Simulation summary

| Crystal | Symmetry | System | Method | Remark | Result |
|---|---|---|---|---|---|
| Ti3Pd5 | P4/mmm | Sr substituting for Ti (next to 10 Pd and 4 Ti), 1 in 12 | PBEsol | - | density of states within about 0.4 eV of the Fermi level 0.787 states/eV per atom |
| HfZrV4 | F-43m, no. 216 | Ta-on-Hf substitution (Ta_Hf), 1 in 4 | r2SCAN+SOC | - | density of states within about 0.4 eV of the Fermi level 1.856 states/eV per atom |
| Mg2RuSn | P63/mmc | (11-20) surface, 9.1 Å film | r2SCAN | - | work function 4.17 eV |
| Ta3SiGe5 | C2 | - | PBEsol | - | longitudinal speed of sound in a polycrystal 5.489 km/s; transverse speed of sound in a polycrystal 3.320 km/s; elastic Debye temperature 437.7 K |
| Au3Ag3Al2(10-10) surface | P-62m, no. 189 | 18.8 Å film | EAM (force field) | - | surface energy 0.99 J/m2 |
| Fe5Co3 | I4/mmm, no. 139 | - | PET-OMat-S (machine-learned potential) | - | formation energy -0.05 eV/atom |
| Ti2CrCo | Fm-3m, no. 225 | Nb-on-Ti substitution (Nb_Ti), 1 in 16 | r2SCAN | doubtful | lattice constant a 6.032 Å; mean distance from the doped site to its 8 nearest neighbours 2.642 Å; change in volume per atom 0.446 % |
| Ga6As5N | P31m, no. 157 | - | PBEsol | - | formation energy -0.28 eV/atom |
| HfAgGe2 | P4/nmm | Si substituting for Ge (next to 4 Ge and 4 Hf), 1 in 16 | AM05 | doubtful: it includes the strain energy of another functional's geometry | substitution energy -0.05 eV |
| TaW3S2Se6 | Pm, no. 6 | Sb-on-Se substitution (Sb_Se) (site 5 of 6), 1 in 12 | optB88-vdW | doubtful: it includes the strain energy of another functional's geometry | substitution energy 2.10 eV |
| Ti3Cr2N5 | Immm, no. 71 | - | r2SCAN | - | magnetic moment 0.45 μB/atom |
| MgGa2GeO6 | C2/c | (010) surface, 10.4 Å film | HSEsol | doubtful: it includes the strain energy of another functional's geometry | surface energy 1.28 J/m2 |
| ZrRh3Ge2 | P63/mmc | Si substituting for Ge, 1 in 12 | vdW-DF3-opt2 | - | density of states within about 0.4 eV of the Fermi level 0.365 states/eV per atom |
| HfZrMo2O10 | P-1, no. 2 | - | r2SCAN | - | density 4.512 g/cm³; mean distance to the nearest neighbour 1.827 Å; lattice constant a 5.771 Å; lattice constant b 5.815 Å; lattice constant c 7.793 Å; mean distance from Zr to its 6 nearest neighbours 2.108 Å |
| CdCu2O3 | Pmmn, no. 59 | - | SevenNet-0 (machine-learned potential) | - | formation energy -0.72 eV/atom |
| Rb2NaAs | P63/mmc | Te substituting for As, 1 in 8 | HSE06 | - | calculated widest gap near the Fermi level 0.243 eV; net spin moment of the cell 1 μB; largest spin moment on one atom 0.009 μB |